DFT results

| Formula | Case | Functional | Remark | Result |
|---|---|---|---|---|
| gaseous Rh(allyl)2⁺ | singlet, cation of: bis(allyl)rhodium | ωB97X-D3(BJ) | - | shortest center-to-ligand Rh-C distance 2.049 Å; largest Rh–C separation between centre and ligand 2.171 Å; allyl-Rh-allyl angle 136 degrees |
| gaseous RhCp(CO)⁻ | doublet, anion of: carbonyl(cyclopentadienyl)rhodium | ωB97X-D3(BJ) | - | shortest center-to-ligand Rh-C distance 1.803 Å; largest Rh–C separation between centre and ligand 2.381 Å; ∠(C–Rh–Cp_cent) 152 deg |
| gaseous RhCp(NCMe) | name: (acetonitrile)(cyclopentadienyl)rhodium | ωB97X-D3(BJ) | - | shortest center-to-ligand Rh-C distance 2.216 Å; largest Rh–C separation between centre and ligand 2.327 Å; Rh–N distance 2.055 Å; angle subtended at Rh by the cyclopentadienyl ring centre and the N atom 145 deg |
| gaseous RhCp(C2H4) | name: (cyclopentadienyl)(ethylene)rhodium | ωB97X-D3(BJ) | - | shortest center-to-ligand Rh-C distance 2.062 Å; largest Rh–C separation between centre and ligand 2.278 Å; C2H4-Rh-Cp angle 144 degrees |
| gaseous RhCp(chd)⁺ | doublet, cation of: (1,3-cyclohexadiene)(cyclopentadienyl)rhodium | ωB97X-D3(BJ) | - | shortest center-to-ligand Rh-C distance 2.150 Å; largest Rh–C separation between centre and ligand 2.223 Å; Cp-Rh-chd angle 163 degrees |
| gaseous RhMe(CO) | name: carbonyl(methyl)rhodium | ωB97X-D3(BJ) | - | shortest center-to-ligand Rh-C distance 1.783 Å; largest Rh–C separation between centre and ligand 1.976 Å; C–Rh–C valence angle 91 deg |
| gaseous RhCp(N2)⁺ | doublet, cation of: (cyclopentadienyl)(dinitrogen)rhodium | ωB97X-D3(BJ) | - | shortest center-to-ligand Rh-C distance 2.147 Å; largest Rh–C separation between centre and ligand 2.227 Å; Rh(center)–N(ligand) distance 2.077 Å; angle subtended at Rh by the cyclopentadienyl ring centre and the N atom 134 deg |
| gaseous Rh(MeCp)2⁺ | singlet, cation of: bis(methylcyclopentadienyl)rhodium | ωB97X-D3(BJ) | - | shortest center-to-ligand Rh-C distance 2.161 Å; largest Rh–C separation between centre and ligand 2.177 Å; MeCp-Rh-MeCp angle 179 degrees |
| gaseous Rh(EtCp)⁺ | doublet, cation of: (ethylcyclopentadienyl)rhodium | ωB97X-D3(BJ) | - | shortest center-to-ligand Rh-C distance 2.111 Å; largest Rh–C separation between centre and ligand 2.207 Å |
| gaseous RhCp(N2) | name: (cyclopentadienyl)(dinitrogen)rhodium | ωB97X-D3(BJ) | a ground state's spin is unsure | shortest center-to-ligand Rh-C distance 2.213 Å; largest Rh–C separation between centre and ligand 2.319 Å; Rh(center)–N(ligand) distance 2.014 Å; angle subtended at Rh by the cyclopentadienyl ring centre and the N atom 141 deg |
| gaseous RhCp(cod)⁻ | doublet, anion of: (1,5-cyclooctadiene)(cyclopentadienyl)rhodium | ωB97X-D3(BJ) | the ion is at best metastable | shortest center-to-ligand Rh-C distance 2.113 Å; largest Rh–C separation between centre and ligand 2.709 Å; Cp-Rh-cod angle 179 degrees |